Computed values

DFT-r2SCAN gives tetragonal Co₅CrAs in P4/mmm an EFG tensor eigenvalue Vzz for Cr of -0.43 ×10²¹ V/m², a ηQ(Cr) of 0.00, a Cr quadrupolar coupling constant CQ (absolute value) of 1.56 MHz, a highest pure quadrupole resonance frequency of chromium of 0.779 MHz, an EFG tensor eigenvalue Vzz for As of 5.73 ×10²¹ V/m² and a ηQ(As) of 0.00. DFT-r2SCAN gives rhombohedral AlAu₄Cu₂Sb in R3̄m an average QTAIM charge of Cu of 0.35 e, an average QTAIM charge of Au of -0.79 e, an average QTAIM charge of Al of 1.99 e and an average QTAIM charge of Sb of 0.48 e. DFT-HSE06 predicts that trigonal PuSrRbCl₆ in P3̄1c has a calculated band-gap energy of 3.70 eV. DFT-r2SCAN predicts that cubic Co₄ZnS₈ in F4̄3m has an EFG tensor eigenvalue Vzz for Zn of 0.00 ×10²¹ V/m², an EFG tensor eigenvalue Vzz for Co of -1.70 ×10²¹ V/m², a ηQ(Co) of 0.00, a Co quadrupolar coupling constant CQ (absolute value) of 17.2 MHz and a highest pure quadrupole resonance frequency of cobalt of 3.69 MHz. r2SCAN+rVV10 predicts that orthorhombic SnMgCaAs₂ in Cmc2₁ has a hole effective mass along b of 0.42 mₑ, an a-axis hole mass mh,a of 0.78 mₑ and a hole mass parallel to the c-axis of 1.1 mₑ. r2SCAN+U gives RbCaVF6 in Imma a valence band effective density of states Nv at room temperature of 2.7e+20 per cm³ and a separation of the two highest valence bands in the VBM spin channel of 0.13 eV. DFT-r2SCAN gives orthorhombic ZnPdCa in Pnma a K0 of 72 GPa. DFT-r2SCAN gives tetragonal Ag₂Mg₂Y in I4/mmm a calculated band-gap energy of 0.00 eV. r2SCAN+rVV10 predicts that tetragonal SnBa₄Te₅ in I4 has an in-plane (ab) hole effective mass of 2.9 mₑ and a hole mass parallel to the c-axis of 0.98 mₑ. DFT-HSE06 gives orthorhombic Hf₂ThN₄ in Cmcm a calculated minimum vertical gap between the valence and conduction bands of 0.91 eV, a calculated SOC-corrected band gap of 0.42 eV and a calculated direct band gap with SOC of 0.90 eV. DFT-r2SCAN predicts that monoclinic Nb₂RaO₆ in P2₁/c has an average QTAIM charge of Ra of 1.71 e, an average QTAIM charge of Nb of 2.85 e and an average QTAIM charge of O of -1.23 e. DFT-r2SCAN gives cubic ScCu₃Ba₄O₉ in Pm3̄n a Fermi-level density of states of 0.096 per eV per atom. DFT-r2SCAN gives hexagonal ScBa₃B₉O₁₈ in P6₃/m a bulk/shear modulus ratio of 1.78, a speed of longitudinal sound waves of 5.30 km/s, a vt of 3.01 km/s, a Debye sound velocity vD of 3.34 km/s, a Debye temperature θD of 438 K and a minimum lattice thermal conductivity of 1.2 W/mK. DFT-r2SCAN predicts that monoclinic Sn₂Y₃Si₂ in C2/m has an Im ε_inter at ħω = 3 eV of 16 and an Im ε_inter at ħω = 5 eV of 9.2. r2SCAN+rVV10 predicts that monoclinic InSr₅S₆ in C2/m has a net magnetic moment μ of 0.00 Bohr magnetons per atom. DFT-r2SCAN gives Pd2Pt3Zn3 in Immm an absorption cross section per unit volume of a small sphere in water from 400 to 700 nm of 16 μm²/μm³ and an absorption cross section per unit volume of a small sphere in water from 700 to 1350 nm of 4.2 μm²/μm³.